Simulation summary

| compound | space group | theory | elastic shear modulus [GPa] | modulus of elasticity [GPa] |
|---|---|---|---|---|
| monoclinic PbSe3 | P21/m, monoclinic | r²SCAN+rVV10 | 11 | 29 |
| trigonal CsAsTeO6 | P312, trigonal | DFT-r2SCAN | 30 | 77 |
| HgGaSbTe | R3m | r²SCAN+rVV10 | 22 | 58 |
| monoclinic Cu2SnS3 | Cc, monoclinic | r²SCAN+rVV10 | 29 | 77 |